Simulation summary

CdZn4Se2Te3 [R3m, rhombohedral] / PET-OMat-S (machine-learned potential) / K_0 43 GPa
CsMg3CdAs3 [Pmm2, orthorhombic], neutral Mg vacancy (site 1 of 3), 32-atom simulation cell / HSE06 hybrid DFT / calculated largest energy gap near the Fermi level 1.740 eV / calculated energy separation between the highest filled and lowest empty states 0.000 eV
Ta3Mo3C4 [P4mm] / SG4 (remark: doubtful: it includes the strain energy of another functional's geometry) / E_f -0.4 eV/atom
NbCo4Ag [F-43m, cubic] / GGA-PBEsol / cell length a 6.628 angstrom / ρ 9.956 g cm⁻³ / average nearest-neighbour interatomic distance 2.478 angstrom / mean bond length at the Co site for 6-fold coordination 2.344 angstrom
Zr2Cu2Ga3 [P21/m, monoclinic], neutral Cu-on-Ga antisite defect (3-fold site), 28-atom host supercell, chemical potentials taken from the elemental phases / r2SCAN meta-GGA / formation energy E_f 1.3 eV
Pd4Ga3Ge [R3], neutral Ge vacancy, 32-atom cell, from the pure elements / GGA-PBEsol / formation energy E_f 1.5 eV
NbMo7 [P4/mmm, tetragonal], vanadium on the Nb site, 1 of 4 replaced / HSE06 hybrid DFT (remark: doubtful: it includes the strain energy of another functional's geometry) / energy of substitution 0.0 eV
MgTb [Pm-3m, cubic], Mn on the Mg site, with 6.25% manganese / GGA-PBEsol / cell length a 3.739 angstrom / avg. dopant–NN distance (8 neighbors) 3.085 angstrom / relative change in volume per atom -1.978 %
Si6C5Ge [Pm, monoclinic] / SG4 / N(E) within ~0.4 eV of E_F 0.088 states/eV per atom
BaTaRhO6 [P312, trigonal], Cl on the O site, with 16.7% chlorine / r2SCAN meta-GGA / total magnetization of the cell 1 μ_B / max. atomic spin moment m_s 0.545 μ_B
Cu3Au-type MnPt3 / MS1 / N(E) within ~0.4 eV of E_F 0.709 states/eV per atom / spin polarization around the Fermi energy 21.50 % / max. atomic spin moment m_s 3.990 μ_B; vs experimental value: ordered moment 3.6 μB (Cu3Au type, for Mn, 77 K, neutron diffraction and magnetization)
TiFe2Ir [F-43m, cubic], neutral Ir-on-Fe antisite defect (next to 4 Fe and 4 Ir), 32-atom simulation cell / GGA-PBEsol / N(E) within ~0.4 eV of E_F 0.639 states/eV per atom / spin polarization around the Fermi energy -18.45 % / total magnetization of the cell 37.14 μ_B / max. atomic spin moment m_s 2.889 μ_B
Tl2PtCl4Br2(101) surface [I4/mmm, tetragonal], 17.1 Å thick film / HISS (remark: doubtful: it includes the strain energy of another functional's geometry) / γ_surf 0.1 J/m2
Nb4NiPt3 [Fmm2] / PET-OMat-S (machine-learned potential) / E_f -0.5 eV/atom
MgZrTiO5 [Cmc21], Sb substituting for Ti, 1 in 6 / r2SCAN meta-GGA / calculated largest energy gap near the Fermi level 2.826 eV / calculated energy separation between the highest filled and lowest empty states 0.485 eV
RhNiCuGa, film with its surfaces parallel to the (110) planes, with a thickness of about 8 Å / r2SCAN meta-GGA / WF 4.9 eV
CaIn2Ge2 [P-3m1, trigonal] / PET-OMat-S (machine-learned potential) (remark: without LO-TO splitting) / maximum zone-center phonon frequency (no LO-TO splitting) 172 cm^-1
La2NbIr4Ge3 [P-4m2, tetragonal], neutral La vacancy, 30-atom host supercell, chemical potentials taken from the elemental phases / PET-OMat-S (machine-learned potential) / formation energy E_f 4.0 eV
Cr5NiS8(100) surface [P-1, triclinic], 10.1 Å thick film / r2SCAN meta-GGA (remark: not the ground state; doubtful) / WF 4.8 eV
BaSrHfS4 [Cmmm, orthorhombic] / r2SCAN meta-GGA (remark: doubtful) / m_h* (harmonic average over directions) 0.877 mₑ
Ti3Mo3Ge2Si(10-10) surface [P-62m, hexagonal], 6.0 Å thick film / r2SCAN+SOC / N(E) within ~0.2 eV of E_F 0.862 states/eV per atom
Zr4C2NO [R-3m, rhombohedral] / DFT-LDA / N(E) within ~0.4 eV of E_F 0.308 states/eV per atom
NbAuAl(110) surface [I4mm, tetragonal], 8.4 Å thick film / HSE06 hybrid DFT / calculated energy band gap 0.0 eV
Al7P3As4 [R3m, rhombohedral], neutral Al-on-As antisite defect (site 2 of 4), 56-atom simulation cell / GGA-PBEsol (remark: doubtful) / total magnetization of the cell 0.222 μ_B / max. atomic spin moment m_s 0.035 μ_B
B3 BeSe, Te on the Be site, 1 of 27 replaced / mBEEF / calculated largest energy gap near the Fermi level 1.003 eV / calculated energy separation between the highest filled and lowest empty states 1.003 eV; vs experimental value: undoped BeSe (adamantine, F-43m): band gap 4.3 eV (300 K)
HfSn2S3Se3 [P3m1, trigonal], Te on the S site (site 2 of 3), 1 of 12 replaced / DSH / calculated largest energy gap near the Fermi level 1.450 eV / calculated energy separation between the highest filled and lowest empty states 1.450 eV
TiCu5 [F-43m, cubic] / GGA-PBEsol / K_0 162 GPa
Ba4Fe3PbO12 [Im-3m, cubic], Sr on the Ba site, 1 of 8 replaced / HSE06 hybrid DFT / total magnetization of the cell 24 μ_B / max. atomic spin moment m_s 3.665 μ_B
Ti2SiGe3 [C222, orthorhombic] / GGA-PBEsol / N(E) within ~0.4 eV of E_F 0.386 states/eV per atom
Li4Mn2Br7Cl [Imm2, orthorhombic], middle pair / PET-OMat-S (machine-learned potential) / E_int of the pair (< 0 for attraction) -0.016 eV
Sc3Co2Si4 [C2/m, monoclinic] / GGA-PBEsol / V/N 15 A^3/atom
SrCa4O5 [C2/m, monoclinic] / HSE06 hybrid DFT / calculated minimum vertical band gap 5.479 eV